At the GGA-PBEsol level, WMoCo6 (space group P-6m2) (+1% biaxial strain in the (0001) plane) shows an average volume per atom of 11.3 Å^3/atom.
According to GGA-PBEsol, tetragonal TiZrBa₂O₆ (space group No. 123) has an average volume per atom of 13.7 Å^3/atom.
At the r²SCAN level, cubic NiIrY₂ (space group No. 225) shows a near-Fermi-level density of states (DOS, window half-width ≈ 0.2 eV) of 0.529 states/eV per atom and a mean carrier speed at the Fermi energy of 6.192 10⁵ m/s.
According to GGA-PBEsol, orthorhombic NbCrHfN₃ (space group No. 44) (at 16 GPa) has a near-Fermi-level density of states (DOS, window half-width ≈ 0.2 eV) of 0.409 states/eV per atom, a spin polarization ratio near the Fermi energy of -0.45 % and a largest on-site spin moment of 2.006 μB.
According to GGA-PBE, rock-salt lanthanum phosphide has a VRH shear modulus G of 46.11 GPa, a Hill Young's modulus E_H of 114.5 GPa, an elastic stiffness coefficient c11 of 166.4 GPa, an elastic stiffness coefficient c12 of 27.88 GPa, an elastic stiffness coefficient c44 of 34.93 GPa and a Poisson's ratio from the Hill-averaged bulk and shear moduli of 0.242.
At the DFT-LDA level, hexagonal ordered W₀.₇₅Mo₀.₂₅Te₂ (space group No. 187) (+3% biaxial strain in the (0001) plane, other dimensions held) shows a harmonic mean of the directional hole effective masses of 1.063 m0.
According to GGA-PBE, GeBiTe2 (space group R-3m) has an average volume per atom of 30.5 Å^3/atom.
According to PET-OMat-S (machine-learned potential), hexagonal Pt₅Th (space group No. 191) has a formation energy of -0.83 eV atom⁻¹.